Simulation summary

Crystal  Case  Functional  Remark  Core-level Zr 3d5/2 binding energy (from the vacuum level of the adsorbate-free surface, calibrated to one measured line) [eV]
surface-hydroxylated m-ZrO₂(1̄11) (4.5 OH_br/nm²)  surface Zr atom (bonded to 6 O, and to N of the adsorbate; 1.5 Å below the adsorbate-free surface's top heavy atom) beside the adsorbed product of the step O-Zr(C5H5)(NMe2)2* + H2O → O-Zr(C5H5)(NMe2)(OH)* + HNMe2 (earlier: ZrCp(NMe2)3 binds at O-H and loses NMe2 as HNMe2), coverage 0.75 per nm²  PBEsol ΔSCF on r²SCAN+rVV10 geometries  its lab check passed, but had no case like this; its calibration, in a metal, may not carry over; the product may have lower forms; less sure for a transition metal in a compound  185.74